crystal & space group & method & modulus of rigidity (G) [GPa] & Young's modulus [GPa] & Poisson's ratio & density [g/cm3] & bulk modulus (K) [GPa] & elastic anisotropy index Aᵁ & lab value \\
\hline
ThSiS & I4/mmm & r2SCAN & 67.5 & 167 & 0.24 & 7.37 & 108 & 0.03 & ThSiS (tetragonal, P4/nmm): density 7.42 g/cm³ (powder, calculated from X-ray cell) \\
Sc$_{6}$Ge$_{2}$BiSe$_{3}$ & C2/m & r2SCAN & 49.2 & 121 & 0.23 & 5.44 & 76.3 & 0.30 & - \\
Ru$_{2}$ZnAl$_{3}$ & P4/mmm & r2SCAN & 100 & 252 & 0.26 & 7.06 & 172 & 0.09 & - \\
SrAg$_{5}$Te$_{4}$ & Immm & r2SCAN+rVV10 & 7.9 & 22.5 & 0.42 & 6.88 & 39.9 & 3.1 & - \\
Hf$_{2}$TiNi$_{2}$Rh$_{2}$As$_{4}$ & Pm & r2SCAN & 66.9 & 175 & 0.31 & 9.66 & 155 & 0.13 & - \\
K$_{4}$P$_{4}$O$_{12}$·2H$_{2}$O & P-1 & r2SCAN & 10.5 & 27.7 & 0.33 & 2.30 & 26.0 & 0.45 & K4P4O12(H2O)2 (amorphous): density 2.264 g/cm³ (287.65 K, printed as specific gravity) \\
Y$_{2}$Zn$_{3}$Sn$_{3}$ & Pmmm & r2SCAN & 31.8 & 82.3 & 0.30 & 6.95 & 66.7 & 0.17 & - \\
W$_{2}$Ir$_{3}$B$_{5}$ & Imm2 & r2SCAN & 197 & 492 & 0.25 & 15.6 & 322 & 0.12 & - \\
barium zirconium borate & R-3 & r2SCAN & 41.0 & 108 & 0.32 & 4.37 & 84.3 & 3.4 & - \\
MnSeS & R3m & r2SCAN+rVV10 & 20.6 & 51.8 & 0.26 & 4.61 & 30.0 & 5.8 & - \\
gamma-palladium dichloride & - & r2SCAN+rVV10 & 13.6 & 35.1 & 0.29 & 4.53 & 21.8 & 3.5 & PdCl2 (rhombic, Pnnm): density 4 g/cm³ \\
SrScAl$_{4}$ & F-43m & r2SCAN & 45.2 & 111 & 0.23 & 3.23 & 69.2 & 0.01 & - \\